Computed values

* ordered Mg0.25Cd0.25Zn0.5Se [I-42m], point defect Li_Cd: r2SCAN+rVV10 with HSE06 band edges (remark: further charges may be stable) acceptor ionization energy (0/-) 0.43 eV, acceptor level (0/-) below Ec 2.00 eV
* Ba7Nb(BO3)6 [R-3], (3-2-12) surface, top layer O, then 2 O, from the bulk band edges: hybrid DFT (HSE06) ionization potential (IP) 3.6 eV